Calculated properties

Crystal, Symmetry, Theory, Result
La5RhGa2 intermetallic, #55, r²SCAN, interband ε2 (0.5 eV) 75; interband ε2 (0.75 eV) 57; interband ε2 (1 eV) 38; interband ε2 (1.25 eV) 31; interband ε2 (1.5 eV) 23; interband ε2 (2 eV) 20
NiRuZnAl intermetallic, #47, r²SCAN, interband ε2 (0.5 eV) 34; interband ε2 (0.75 eV) 29; interband ε2 (1 eV) 22; interband ε2 (1.25 eV) 20; interband ε2 (1.5 eV) 21; interband ε2 (2 eV) 19
lanthanum nickel aluminum silicide (La2NiAl6Si4), #166, r²SCAN, interband ε2 (0.5 eV) 20; interband ε2 (0.75 eV) 25; interband ε2 (1 eV) 19; interband ε2 (1.25 eV) 16; interband ε2 (1.5 eV) 18; interband ε2 (2 eV) 18
Pd5CuAg4 intermetallic, #123, r²SCAN, interband ε2 (3 eV) 10; interband ε2 (5 eV) 4.7
Sr2Ag4Ga3Sn intermetallic, #115, r²SCAN, interband ε2 (3 eV) 4.7; interband ε2 (5 eV) 4.6
Li2Au4AlSn intermetallic, #166, r²SCAN, interband ε2 (3 eV) 7.7; interband ε2 (5 eV) 3.9
Cu2Ga, Pnma, r²SCAN, interband ε2 (0.5 eV) 43; interband ε2 (0.75 eV) 18; interband ε2 (1 eV) 12; interband ε2 (1.25 eV) 12; interband ε2 (1.5 eV) 17; interband ε2 (2 eV) 14
LaScNi2 intermetallic, #38, r²SCAN, interband ε2 (3 eV) 14; interband ε2 (5 eV) 8.1
ScMg2Au intermetallic, #216, r²SCAN, interband ε2 (0.5 eV) 0.57; interband ε2 (0.75 eV) 26; interband ε2 (1 eV) 54; interband ε2 (1.25 eV) 43; interband ε2 (1.5 eV) 25; interband ε2 (2 eV) 12
Nb5Mo4Rh intermetallic, #123, r²SCAN, interband ε2 (0.5 eV) 151; interband ε2 (0.75 eV) 77; interband ε2 (1 eV) 60; interband ε2 (1.25 eV) 50; interband ε2 (1.5 eV) 44; interband ε2 (2 eV) 26
Y6RhZn5, Cmmm, r²SCAN, interband ε2 (3 eV) 12; interband ε2 (5 eV) 6.2
gold iridium telluride (AuIr2Te4), #227, r2SCAN+rVV10, interband ε2 (3 eV) 14; interband ε2 (5 eV) 9.9
YRhPt2 intermetallic, #123, r²SCAN, interband ε2 (0.5 eV) 24; interband ε2 (0.75 eV) 32; interband ε2 (1 eV) 29; interband ε2 (1.25 eV) 33; interband ε2 (1.5 eV) 33; interband ε2 (2 eV) 14
Y3ZnIn2 intermetallic, #123, r²SCAN, interband ε2 (3 eV) 13; interband ε2 (5 eV) 5.0
Li2AuGa intermetallic, #216, r²SCAN, interband ε2 (3 eV) 1.4; interband ε2 (5 eV) 9.8
Ti2FeNi intermetallic, #225, r²SCAN, interband ε2 (3 eV) 21; interband ε2 (5 eV) 13
BaMg7Zn5 intermetallic, #44, r²SCAN, interband ε2 (0.5 eV) 121; interband ε2 (0.75 eV) 85; interband ε2 (1 eV) 58; interband ε2 (1.25 eV) 58; interband ε2 (1.5 eV) 45; interband ε2 (2 eV) 21
cesium calcium indium antimonide (Cs2CaInSb2), #72, r2SCAN+rVV10, interband ε2 (3 eV) 7.4; interband ε2 (5 eV) 4.0
lanthanum tungsten carbide (La2WC2), #136, r²SCAN, interband ε2 (3 eV) 12; interband ε2 (5 eV) 9.7
Mg2Ir5InB2, P4/mbm, r²SCAN, interband ε2 (3 eV) 11; interband ε2 (5 eV) 9.0
ZrMnSn intermetallic, #194, r²SCAN, interband ε2 (0.5 eV) 32; interband ε2 (0.75 eV) 32; interband ε2 (1 eV) 28; interband ε2 (1.25 eV) 21; interband ε2 (1.5 eV) 19; interband ε2 (2 eV) 17
yttrium copper phosphide (YCu4P3), #129, r²SCAN, interband ε2 (0.5 eV) 11; interband ε2 (0.75 eV) 5.1; interband ε2 (1 eV) 6.6; interband ε2 (1.25 eV) 14; interband ε2 (1.5 eV) 23; interband ε2 (2 eV) 18
nickel rhodium boride (Ni3Rh2B2), #12, r²SCAN, interband ε2 (3 eV) 11; interband ε2 (5 eV) 8.0
Cr2Mn3Ga intermetallic, #123, r²SCAN, interband ε2 (3 eV) 16; interband ε2 (5 eV) 10